When Cs2RbAsF6 in Fm-3m (+1.6% uniaxial strain along [110]) is calculated with PET-MAD-S 1.6 (machine-learned potential) (remark: without LO-TO splitting), the maximum zone-center phonon frequency (no LO-TO splitting) is 457 cm^-1.